1. a-InGaO (In:Ga = 1:2), O atom (of a hydroxyl; neighbours In at 2.18 Å (which has 5 O), In at 2.21 Å (5 O); H at 0.970 Å; 0.97 Å from the defect) at interstitial H (charge -1; as a hydroxyl; nearest metals Ga at 2.3 Å, In at 2.5 Å, In at 2.5 Å, In at 2.8 Å and Ga at 3.1 Å): r²SCAN ΔSCF (remark: a learned potential made the glass; metals trap two of the electrons, and in HSE06 such forms are almost never as stable as charge +1; includes a lasting rearrangement of the glass; without the cell's charged background, about 0.2 eV higher per unit of positive charge) core-level O 1s binding-energy shift (relative to its element's mean in the defect-free film) 0.36 eV
2. θ-TaN(0001) capped by a complete NH layer in place of the next N plane, reaction N-H* + InMe3 → N-InMe2* + CH4 (first ligand exchange), 0.89 nm² supercell: r²SCAN+rVV10 (remark: a structure isn't fully relaxed; its electronic state is in doubt) H-C distance at the transition state (a bond that the reaction forms) 1.50 Å, In-N distance at the transition state (a bond that the reaction forms) 2.37 Å, N-H distance at the transition state (a bond that the reaction breaks) 1.26 Å, In-C distance at the transition state (a bond that the reaction breaks) 2.49 Å, lower bound on the transition state's imaginary frequency 1310 cm-1
3. transition state of the gas-phase ligand exchange TiCpCl3 + AlH3 → TiHCl3 + AlH2Cp, step 1 of the 2-step path with 2S+1 = 1: ωB97X-D3(BJ) Ti-C distance (bond that the reaction breaks) 2.33 Å, Ti-C Mayer bond order (bond that the reaction breaks) 2.06, Al-H distance (bond that the reaction breaks) 1.57 Å, Al-H Mayer bond order (bond that the reaction breaks) 0.84, Ti-H distance (bond that the reaction forms) 2.57 Å, Ti-H Mayer bond order (bond that the reaction forms) 0.12
4. vacancy on the Si site near the SiO₂-on-4H-SiC(11̄00) interface, 2.8 Å into the 4H-SiC from interface 1, at a site bonded to 4 C, Fermi level at the VBM of 4H-SiC, against Si: HISS (remark: one site in one model; the defect moves or rebonds away from this site; not checked against measurements) formation energy (charge +2) 4.35 eV, formation energy (charge +1) 5.67 eV, formation energy (charge 0) 8.05 eV
5. amorphous SiO₂ surface with 4.1 OH groups per nm², loss peak (mostly the O-H stretch of weakly hydrogen-bonded OH bonded to Si) in the infrared difference spectrum (after less before, reacting groups only, field normal to the surface, 20 cm-1 line width) of the step O-H* + (O)2MoCl3* → (O)3MoCl2* + HCl (earlier: MoCl5 binds at O-H and loses Cl as HCl, then the grafted group loses Cl as HCl to another O-H), 1.5 nm² surface cell: r²SCAN+rVV10 (remark: not checked against measurements; one small patch, and a learned potential made the glass; noisy force constants; the product may have lower forms) infrared intensity lost (per cell, as that of one line of the same height) 54 km/mol
6. bond-breaking step RuCl₂(CO)₃* → RuCl(CO)₃* + Cl* on boron-precovered ruthenium (0001), 23.6 B nm⁻², supercell area of 1.02 nm²: optB88-vdW//rev-vdW-DF2 (remark: the same calculation in rev-vdW-DF2 missed its lab check on clean surfaces' barriers; the layer has a lower arrangement that the search missed; the saddle has no imaginary mode on a rigid slab; the search may have missed a lower arrangement of the layer; further bonds break past the saddle) energy of the transition state relative to the gas-phase reactant -2.32 eV, energy of the transition state less that on the clean surface, both relative to the gas 2.39 eV
7. reaction CH3C(CH2)CH2* → tmm* + H* on Al-terminated Ni2Al3(10-11), tmm: trimethylenemethane: harmonic transition-state theory on rev-vdW-DF2 (remark: this method missed its lab check on barriers) log10 of the forward rate constant in s⁻¹ (200 °C) 4.8, log10 of the forward rate constant in s⁻¹ (300 °C) 6.3, log10 of the forward rate constant in s⁻¹ (400 °C) 7.3, log10 of the backward rate constant in s⁻¹ (300 °C, per site at unit coverages) 1.0
8. a-GaZnO (Ga:Zn = 1:2), Zn atom (bonded to 5 O; 3.83 Å from the defect) at an O vacancy (charge +2; the missing O was bonded to 1 Ga and 3 Zn; nearest metals Ga at 2.1 Å, Zn at 2.3 Å, Zn at 2.4 Å, Zn at 2.5 Å and Zn at 3.2 Å): LAK on r²SCAN geometries (remark: such values missed their lab check; a learned potential made the glass) quadrupole coupling C_Q of ⁶⁷Zn -24.9 MHz